Compound & Space group & Case & Method & Calculated band gap [eV] \\
\hline
AuAg$_3$Sb$_4$Te$_4$ & No. 2 & 50% unlike-species pairs, P$\bar{1}$ ordering & HSE & 0.0 \\